Calculated properties

Q: What does PET-MAD-S 1.6 (machine-learned potential) give for In10SbP3As6 (space group P1)?
A: The G_VRH is 25.40 GPa, the Young's modulus E in the Hill approximation is 66.30 GPa, the largest normal-mode wavenumber at the simulation cell's Brillouin-zone center is 307.3 cm-1, the mixing enthalpy with respect to C2 In₅P₂As₃ and C2 In₅Sb₂As₃ is 6.469 meV/atom, the Voigt-Reuss-Hill Poisson ratio ν_VRH is 0.305 and the Vickers hardness H_V from an empirical formula is 3.836 GPa.

Task: estimate the PBE result for α-cristobalite SiO₂(100) (5.1 Å film).
Answer: surface energy per unit area 0.62 J m⁻²
Experiment gives SiO2 (amorphous) a mean surface energy of 0.26 J/m² (296 K, total surface energy, anhydrous, heat of solution).

Task: estimate the PBEsol result for N substituting for O in α-quartz GeO2 (space group P3221) (5.56% N).
Answer: lattice parameter a 5.006 angstrom, lattice constant c 5.710 angstrom, average bond length at the dopant site (2 nearest neighbors) 1.853 angstrom and ΔV_atom/V_atom 0.082 %

Q: What does PBEsol+U give for LiCuS (space group P42/mmc)?
A: The hole effective mass (harmonic mean over directions) is 0.333 m0.

Task: estimate the LDA result for the (110) surface of PbGe (space group F-43m) (13.7 Å film).
Answer: work function φ 4.52 eV

Q: What does PBE+D3(BJ) give for Mo1 S6 W2 (space group #8)?
A: The heat of formation is -0.98 eV atom⁻¹.

Q: What does HSEsol give for Al2 C1 S1(112̄0) (space group #160) (13.8 Å film)?
A: The conduction band minimum below the vacuum level is 3.70 eV.

Task: estimate the PBEsol result for Ir1 Ru1(110) (space group #123) (3.8 Å film).
Answer: average nearest-neighbor distance 2.538 angstrom, film thickness t from the outermost nuclear positions 1.693 angstrom and minimum interatomic distance 2.534 angstrom

Q: What does PBE give for the neutral C vacancy (site 1 of 3) in a sheet of C3 Pb1 Si3 Sn1 (32-atom cell, from the pure elements) (remark: doubtful: it includes the strain energy of another functional's geometry)?
A: The formation energy is 2.43 eV.

Task: estimate the PBE+D3(BJ) result for Li1 Mg7 (space group #187) (under +0.5% of biaxial strain in the (0001) plane).
Answer: density of states within about 0.4 eV of the Fermi energy 0.398 states/eV per atom

Task: estimate the PBEsol result for the (10-10) surface of Mg3SSe2 (space group P-3m1) (6.6 Å film).
Answer: surface energy per unit area 1.05 J m⁻²

Q: What does PBE give for a neutral C vacancy in Hf3ZrCN3 (space group I4mm) (32-atom cell)?
A: The density of states within about 0.4 eV of the Fermi energy is 0.310 states/eV per atom.